First-principles data

With r2SCAN+rVV10, against HSE06's band edges, we obtain for hydrogen at an interstitial site in NaCaAs (No. 216) a donor energy level below the bottom of the conduction band of 1.01 eV, a Hi acceptor level above the VBM of 1.34 eV and a trap depth of the deepest defect level, relative to the nearest band edge of 1.01 eV. Calculations on grossite (CaAl4O7) (gap: HSE06, wavelength: 589, thickness: 500) with r2SCAN+rVV10 with independent particles and HSE06's gap, at 589 nm yield a refractive index n at 589 nm (below the direct band gap) of 1.62 and a birefringence at 589 nm (if below the direct band gap) of 0.022. With DFT (r2SCAN), we obtain for the (001) surface of BaOs2Si2 (I4/mmm) a specific surface energy of 0.95 J/m^2. With VASP (PBEsol), we obtain for 4H-SiC, doped with 10^20 cm⁻³ Al, grown at 2000 °C with anion share 0.5 and 10^−1 bar of hydrogen, annealed at 1200 °C (remark: hydrogen from H2 or its compound with the anion, whichever gives it the lower chemical potential; in holes, at the solubility limit) a log10 doping limit (cm⁻³) of 20.45.